Computed values

compound  space group  theory  ΔEf [eV per atom]
CaVPt2Sn  I-4m2, tetragonal  DFT-r2SCAN  -0.61
Sn2Ge3  Imm2, orthorhombic  SevenNet-l3i5 (machine-learned potential)  0.03
Rh3Sn  P63/mmc, hexagonal  WC  -0.27
ZrTiNi4Si4  Cmmm, orthorhombic  DFT (LDA)  -0.77